DFT results

The etch step *Hf + *OH + HBr(g) → *Hf-Br + H2O(g) (HBr turning OH into H2O; once the site has reacted with 1 HBr) on pristine monoclinic HfO2(001) (in-plane supercell area: 1.06 nm2) was studied in r2SCAN+rVV10 (remark: the reference surface relaxed to a lower form; the surface is metastable, as it has a lower form), where its ZPE correction to E_ads before reaction equals 0.05 eV and its ΔZPE of reaction (separated reactants → separated products) equals 0.05 eV.
Within a mean-field microkinetic model on rev-vdW-DF2 (worse than guessing on published processes), the RhCp(cod)/N2H4 thermal ALD process for Rh on Rh(211) (doses: 10 Pa for 2 s then 100 Pa for 10 s, with 5 s purges, cod: 1,5-cyclooctadiene) (remark: this model missed its lab check; every site acts as a step edge in the model; the precursor already loosens a ligand as it lands; the model has no sink for the precursor's carbon, so any that stays limits growth; no sign that the precursor is stable; rests on which adsorbates are assumed to crowd each other; the precursor may go on decomposing, so the real window may end far lower; the film may be impure) is found to have an ALD window upper limit (scan range 50–400 °C) of 400 °C.
Within r2SCAN on r2SCAN+rVV10 geometries, a surface Ti atom (bonded to 5 N, and to O of the adsorbate; 0.1 Å below the adsorbate-free surface's top heavy atom; one of 4 alike) beside intact adsorbed W(CO)6 on clean TiN(100) (θ = 0.86 nm⁻²) is found to have an atoms-in-molecules (AIM) charge on Ti in the ground state of 1.87 e, a Bader charge of Ti with the core hole (hole charge included) of 1.50 e and a difference between the highest and lowest initial-state Ti 2p3/2 shifts of like atoms of 0.07 eV.
An indium monovacancy paired with silicon on the gallium site in InGaZnO4 in P2/m, no. 10 (Ga and Zn ordered in rows, charge -1, spin 1/2, on the In site with 6 O at a mean 2.19 Å, about C1 symmetry, nucleus: Ga with 5 O at 1.87 to 2.15 Å, 4.79 Å from the atom with the most spin) was studied in DD-PBE0 on HSE06 geometries, where its net spin within the atom's Voronoi cell equals 0.000 electrons.
Within DFT (r2SCAN), heavily doped Si (Fd-3m) with Te substituting for 1.85% of the host atoms (9.2×10²⁰ cm⁻³) (neutral dopants in a periodic supercell, undoped r2SCAN lattice parameters, without SOC) (remark: the same calculation in HSE06 missed its lab check) is found to have a calculated band gap change of the undoped host at the same electron concentration in a jellium background of -0.019 eV, an optical effective mass m*_opt of the dopant-free host with as many extra electrons and a uniform neutralizing background of 0.369 m_e and an unscreened ħω_p (undoped host, same electron count, jellium background) of 2.62 eV.
Within B2GP-PLYP-D3(BJ)//ωB97X-D3(BJ), the gas-phase dissociative ionization e⁻ + SnMeI → SnI + CH3⁺ + 2 e⁻ (remark: not checked against measurements) is found to have a thermodynamic threshold (T = 0 K) of 12.03 eV.
Within r2SCAN+rVV10, a C atom (in C6H15O3Si; bonded to 2 H, O and C; one of 3 alike) of reacted Si(OEt)4 (split into C6H15O3Si (on Al and Ru) and C2H5O (on Al and Ru)) on bare RuAl(110) (coverage 1.00 per nm²) (remark: other products may be lower) is found to have a bond distance R(C–H) of 1.10 Å, a bond distance R(C–O) of 1.43 Å, a C-C bond distance of 1.51 Å and a height h above the top non-H atom of the adsorbate-free slab of 3.2 Å.
The reaction Al-O + HF → Al-F + H-O of one molecule with one Al-O bond in amorphous phase of Al2SiO5 (representative scissile bond of 1.8 Å, attacked Al center 4-fold coordinated by O, departing O 3-fold by Al, angled 123° and 127° from that bond) was studied in r2SCAN+rVV10 (remark: a learned potential made the glass; other bonds change too; the molecule falls apart with no barrier; the attacked bond doesn't fully break), where its zero-point vibrational energy correction to the reaction energy (isolated molecule and bare glass as reactants) equals 0.12 eV.
Within r2SCAN-D4//ωB97X-D3(BJ), the dissociative attachment process e + MnBr(CO)4 → Br + Mn(CO)4⁻ in the gas phase (remark: not checked against measurements; the double hybrid and the other functionals disagree) is found to have a thermodynamic threshold (T = 0 K) of 0.83 eV.
Within LAK on r2SCAN geometries, an In atom (bonded to 5 O; 3.52 Å from the defect) (the lower in coupling of 2 such) at an O vacancy holding two H (charge 0; as two H on metals; the missing O was bonded to 2 In, 1 Ga and 1 Zn; nearest metals Ga at 2.2 Å, Zn at 2.2 Å, In at 2.2 Å, In at 2.3 Å and In at 3.6 Å) in amorphous In-Ga-Zn oxide (In:Ga:Zn = 10:1:1) (remark: such values missed their lab check, which had only other elements; a learned potential made the glass) is found to have a ¹¹⁵In nuclear quadrupole coupling constant (C_Q) of 90 MHz.
The reaction Si-Si + HF → Si-F + H-Si of one molecule with one Si-Si bond in amorphous SiOₓ with x = 1.75 (modelled as Si40O70) (at one 2.32 Å bond picked as typical, with the attacked Si bonded to 3 O and 1 Si, and the leaving Si to 3 O and 1 Si at angles of 104°, 114° and 115° to the bond) was studied in r2SCAN on r2SCAN+rVV10 geometries (remark: not checked against measurements; the glass is a bond-switching model), where its reactant complex energy with respect to the isolated molecule and the empty glass equals -0.40 eV.
hexagonal ZnO (P63mc) in which Mo substitutes for 2.08% of the Zn (dopant concentration 8.8×10²⁰ cm⁻³) (neutral dopants in a periodic supercell, undoped r2SCAN lattice parameters, without SOC) was studied in LAK on r2SCAN geometries (remark: not checked against measurements), where its mean energy of the second-lowest minority-spin Mo d level in the conduction band (above the valence band edge) equals 3.81 eV, its bottom of the second-lowest minority-spin Mo d level in the conduction band (above the valence band edge) equals 3.33 eV, its top of the second-lowest minority-spin Mo d level in the conduction band (above the valence band edge) equals 4.42 eV, its filling of the second-lowest minority-spin Mo d level in the conduction band equals 0.0 % and its share on Mo of the second-lowest minority-spin Mo d level in the conduction band equals 57 %.
A surface Mo atom (bonded to 10 Mo, and to C and Ga of the adsorbate; 0.1 Å above the adsorbate-free surface's top heavy atom) beside reacted GaMe3 (split into CH3Ga (on Mo) and 2 × CH3 (on Mo)) on bare Mo(110) (coverage 0.89 per nm²) was studied in r2SCAN on r2SCAN+rVV10 geometries (remark: other products may be lower), where its atoms-in-molecules (AIM) charge on Mo in the ground state equals 0.20 e and its Bader charge of Mo with the core hole (hole charge included) equals -0.25 e.
Within DFT (r2SCAN), an O atom (bonded to 2 In and 1 Zn; 2.73 Å from the defect) at interstitial H (charge +1; as a hydroxyl; nearest metals In at 2.4 Å, Zn at 2.5 Å, In at 2.6 Å, Zn at 2.9 Å and In at 3.2 Å) in amorphous In-Zn-O with In:Zn = 5:1 (remark: not checked against measurements; a learned potential made the glass; without the cell's charged background, about 0.2 eV higher per unit of positive charge; with the core hole its sign may differ) is found to have an initial-state ΔBE(O 1s) vs. the O mean in the defect-free film of -0.38 eV and an O 1s binding energy shift in the initial-state approximation, relative to the same atom without the defect of 0.04 eV.
Within a mean-field microkinetic model on RPBE//rev-vdW-DF2 (worse than guessing on published processes), the CoCl2(TMEDA)/SiH3Cl thermal ALD process for CoSi on CoSi(100) with mixed Co/Si termination (doses: 10 Pa for 2 s then 100 Pa for 10 s, with 5 s purges, tmeda: tetramethylethylenediamine) (remark: this model missed its lab check; growth from the precursor alone may be false; the precursor already loosens a ligand as it lands; the model has no sink for the precursor's carbon, so any that stays limits growth; some by-products' volatility is assumed; self-limited growth, off the film's composition) is found to have a net Co growth per cycle at 100 °C of 7.2 atoms/nm² and a net Si growth per cycle at 100 °C of 14 atoms/nm².
Within r2SCAN with HSE06 band edges, tin on the germanium site in hexagonal GeO2 (best-case growth conditions for incorporation, μ_Sn = -0.33 eV and μ_Ge = 0 eV with the elemental standard states as zero) (remark: not checked against measurements) is found to have an energy of formation for net charge +2 with the electron chemical potential at the VBM of 1.04 eV, an energy of formation for net charge 0 with the electron chemical potential at the VBM of 1.26 eV and a defect formation energy at mid-gap of 1.26 eV.
Within ωB97M-V//ωB97X-D3(BJ), the gas-phase dissociation Si(NMe2)3(OH)⁺ → Si(NMe2)3 + OH⁺ (remark: not checked against measurements) is found to have a dissociation energy D_0 of 11.44 eV.
The removal of one surface atom as MoCl5(g) on monolayer MoS2 + 8.6 Cl/nm² adsorbed (in-plane supercell area: 1.40 nm2) was studied in HSE06//r2SCAN+rVV10 (remark: not checked against measurements; a rebuilt layer, which a real surface needn't reach; an upper bound), where its lowest removal energy found among the sites, with any ligands supplied by the surface equals 0.17 eV.
Within DD-r2SCAN, arsenic on the nitrogen site in wurtzite AlN in P63mc, no. 186 (lowest-energy configuration for each charge state) (remark: not checked against measurements) is found to have a (+1/0) charge transition level above the VBM of 1.74 eV, a shift per unit pressure of the (+1/0) defect level measured from the valence band edge, E_T − E_V of 8 meV/GPa and a linear pressure coefficient of E_CBM − ε(+1/0) of 36 meV/GPa.
Within PBEsol ΔSCF on r2SCAN+rVV10 geometries, an O atom (in C3H6O2; bonded to H and C) of reacted EtCOOH (inserted into a surface Si-Si bond) on Si(100)-(2×1), with one OH and one H on each dimer, and every OH on the same side of the row (coverage 0.85 per nm²) (remark: not checked against measurements; other products may be lower) is found to have a core-level O 1s binding-energy shift (relative to O bonded to H and C in gaseous EtCOOH) of -2.84 eV.
Al(CH3CH(CH2)CH3)(N(CH3)2) adsorbed on Al/Sc-terminated Al3Sc(111) was studied in rev-vdW-DF2, where its shortest bond between an Al atom of the adsorbate and an Al atom of the surface equals 2.63 Å, its nearest-neighbour Al_ads–Sc_surf distance equals 2.89 Å, its nearest-neighbour N_ads–Sc_surf distance equals 2.33 Å, its r(Al–C) within the adsorbate equals 1.99 Å, its largest C-C bond length inside the adsorbate equals 1.54 Å and its r(Al–N) within the adsorbate equals 1.93 Å.
The reaction Hf(MeCp)2Me(OMe) → Hf(MeCp)2(OMe)* + Me* (Hf(MeCp)2Me(OMe) = methoxo(methyl)bis(methylcyclopentadienyl)hafnium) on a-Al2O3 with a surface OH coverage of 7.2 per nm² (2.22 nm² periodic slab model) was studied in rev-vdW-DF2//r2SCAN+rVV10 (remark: r2SCAN+rVV10 missed its lab check on barriers; one patch of a glass that a learned potential made; the slab has a lower form), where its E_TS relative to the separated reactants equals -0.02 eV.
the V–Bi pair (neutral atoms, isolated) (lowest-energy electronic solution found, vs. two non-interacting atoms) was studied in scalar-relativistic Hartree-Fock (remark: not checked against measurements; lacks spin-orbit coupling, which matters here), where its E_int at R = 1 Å equals 206.3 eV, its E_int at R = 1.1 Å equals 141.1 eV, its E_int at R = 1.2 Å equals 95.95 eV, its E_int at R = 1.3 Å equals 65.33 eV, its E_int at R = 1.4 Å equals 44.91 eV and its E_int at R = 1.5 Å equals 30.98 eV.
Within DFT (r2SCAN), the bcc W(110)/2-atomic-layer hcp Ti(0001)/bcc W(110) sandwich (bottom-to-top order, commensurate at 15:14:15 surface unit cells, ≤1.3% strain, close-packed directions aligned) (remark: this method missed its lab check; an idealized interface; a layer is distorted or partly rebuilt) is found to have an adhesion energy of the Ti/upper W interface of 5.16 J m-2.